crystal & symmetry & method & remark & electron effective mass [m_e] \\
\hline
Al2SiSe & I-42d & LDA & - & 0.34 \\
Sr3SnO4 & Amm2 & LDA & - & 0.87 \\
CsRb3Br3I & Amm2 & WC & - & 0.37 \\
Sr5Te2S2Se & C2/m & PBEsol & doubtful & 0.38 \\
Ag2CuTaTe4 & P-42m & rev-vdW-DF2 & doubtful & 0.94 \\
Mg4SiGeO8 & F-43m & LDA & - & 0.37 \\
CsTlIn2Cl4 & P2/m & PBEsol & doubtful & 0.42 \\
InGa3Al3P7 & R3m & r²SCAN & - & 0.38 \\
InB3N4 & P-4m2 & BLYP & doubtful & 0.66 \\
Sr2SnS3Se & Ama2 & PBEsol & - & 0.37 \\
BeZn3S4 & P-43m & r²SCAN & - & 0.25 \\
Cs2AgI & R3m & TASK & - & 0.86 \\
LiZrIrGe & F-43m & PBEsol & - & 0.47 \\
KRb2YI6 & R-3 & LAK & doubtful & 1.82 \\
CaMgSi2N4 & I-4 & r²SCAN & - & 0.37 \\
Mg2Al2S3Te2 & P-3m1 & r²SCAN & - & 0.34 \\